TlAg<sub>3</sub>VSe<sub>4</sub> [P-43m] was studied in r²SCAN+rVV10, where its atomic volume equals 27.8 Å^3/atom.
La6P2Se3S [C2/m] was studied in r²SCAN+rVV10, where its n(La 5d) per atom summed over filled states equals 2.0, its n(La 4f) per atom summed over filled states equals 0.2, its DOS-weighted average of E − E<sub>F</sub> over occupied La 4f states equals -2.44 eV, its n(P 3p) per atom summed over filled states equals 3.7, its DOS-weighted average of E − E<sub>F</sub> over occupied P 3p states equals -2.71 eV and its n(Se 4p) per atom summed over filled states equals 4.5.
Within r²SCAN, Ag3CuO2 [R-3m] is found to have a nearest-neighbour Cu–O distance of 1.80 Å and a nearest-neighbour Ag–O distance of 2.09 Å.
Within r²SCAN+rVV10 shifted to the HSE06 gap, Ba2TeS [Pmmn] is found to have a refractive index at 589 nm for light polarized along a of 2.42, a n<sub>b</sub>(589 nm) of 2.41 and a n<sub>c</sub>(589 nm) of 2.41.
Na3Er2BiTe6 [C2/m] was studied in r²SCAN+rVV10, where its nearest-neighbour Er–Te distance equals 3.06 Å, its nearest-neighbour Bi–Te distance equals 3.12 Å and its nearest-neighbour Na–Te distance equals 3.18 Å.
Within r²SCAN, Ti2NbFe9 [R-3m] is found to have a magnitude of C<sub>Q</sub>(Nb) of 68.8 MHz and a maximum niobium nuclear quadrupole resonance (NQR) frequency of 11.5 MHz.
Fe<sub>3</sub>Rh<sub>2</sub>Pd [P4/mmm] was studied in r²SCAN, where its imaginary part of the interband dielectric function at 0.5 eV equals 43, its imaginary part of the interband dielectric function at 0.75 eV equals 31, its imaginary part of the interband dielectric function at 1 eV equals 24, its imaginary part of the interband dielectric function at 1.25 eV equals 23, its imaginary part of the interband dielectric function at 1.5 eV equals 24 and its imaginary part of the interband dielectric function at 2 eV equals 24.
Within r²SCAN, CdAl<sub>4</sub>As<sub>4</sub>S [R3m] is found to have a DOS-weighted average of E − E<sub>VBM</sub> over occupied As 4p states of -2.40 eV, a n(S 3p) per atom summed over filled states of 5.1 and a DOS-weighted average of E − E<sub>VBM</sub> over occupied S 3p states of -3.18 eV.
YCrO<sub>4</sub>F [C2/m] was studied in r²SCAN, where its n(F 2p) per atom summed over filled states equals 5.6 and its DOS-weighted average of E − E<sub>VBM</sub> over occupied F 2p states equals -2.21 eV.
Within r²SCAN, Gd3Cu4Sn4 [Immm] is found to have a B<sub>0</sub> of 87 GPa.
C3H5N9O4 [P21/m] was studied in r²SCAN+rVV10, where its n(C 2p) per atom summed over filled states equals 1.8, its DOS-weighted average of E − E<sub>VBM</sub> over occupied C 2p states equals -6.68 eV, its n(H 1s) per atom summed over filled states equals 0.4, its DOS-weighted average of E − E<sub>VBM</sub> over occupied H 1s states equals -7.89 eV, its n(O 2p) per atom summed over filled states equals 4.6 and its DOS-weighted average of E − E<sub>VBM</sub> over occupied O 2p states equals -3.61 eV.
Cs<sub>2</sub>ZnTeS [P2<sub>1</sub>/m] was studied in r²SCAN+rVV10, where its n-type DOS effective mass equals 0.33 m_0, its effective density of states in the conduction band at room temperature equals 4.9e+18 per cm³, its energy of the next conduction band above the lowest one equals 0.22 eV, its hole effective mass equals 0.92 m_0, its effective hole mass for density of states calculations equals 2.5 m_0 and its effective DOS N<sub>v</sub> (T = 300 K) equals 1e+20 per cm³.
RbPbInBr<sub>6</sub> [P-31c] was studied in r²SCAN+rVV10, where its magnitude of C<sub>Q</sub>(Br) equals 160 MHz and its maximum bromine nuclear quadrupole resonance (NQR) frequency equals 88.0 MHz.
C4H12ORe [C2/c] was studied in r²SCAN+rVV10, where its Pugh ratio (K/G) equals 1.46, its compressional wave velocity equals 2.80 km s⁻¹, its transverse elastic wave velocity v<sub>t</sub> equals 1.68 km s⁻¹, its mean sound speed equals 1.85 km s⁻¹, its θ<sub>Debye</sub> equals 270 K and its minimum lattice contribution to the thermal conductivity equals 0.82 W/(m·K).
Within r²SCAN+rVV10, V<sub>2</sub>PTe<sub>2</sub> [R-3m] is found to have a density of electronic states at ε<sub>F</sub> of 0.40 per eV per atom.
AgZn4Ga5 [C2/m] was studied in r²SCAN, where its real part of the dielectric function at 633 nm equals -36 and its absorptive part ε<sub>2</sub> of the complex permittivity for 633 nm light equals 24.